According to TASK, orthorhombic BaAg$_{2}$SnS$_{4}$ in I222, no. 23 (on the r2SCAN structure) has a theoretical smallest valence-to-conduction band separation at the same k-point of 1.73 eV.
At the DD-RSH-CAM with spin-orbit coupling level, orthorhombic potassium triniobate in Cmcm, no. 63 (on the r2SCAN structure) shows a theoretical smallest valence-to-conduction band separation at the same k-point of 5.83 eV.
According to DD-RSH-CAM with spin-orbit coupling, La2MgTiO6 in P21/c (on the r2SCAN structure) has a theoretical smallest valence-to-conduction band separation at the same k-point of 6.21 eV.
At the vdW-DF2 level, Cs2CrO4 in Pnma shows a theoretical smallest valence-to-conduction band separation at the same k-point of 2.89 eV.
According to PBE0, orthorhombic iron oxychloride in Pmmn, no. 59 (on the r2SCAN+U+rVV10 structure) has a theoretical smallest valence-to-conduction band separation at the same k-point of 3.70 eV.
According to HSEsol, lorandite (TlAsS$_{2}$) has a theoretical smallest valence-to-conduction band separation at the same k-point of 2.30 eV. When it is measured, the band gap is 1.8 eV (lorandite).
According to PBEsol, chalcopyrite lithium gallium telluride has a theoretical smallest valence-to-conduction band separation at the same k-point of 1.74 eV. Experimentally, LiGaTe2 (I-42d) has a band gap of 2.31 eV (chalcopyrite).
At the LDA level, Na2SiO3 in Cmc21 shows a theoretical smallest valence-to-conduction band separation at the same k-point of 4.38 eV.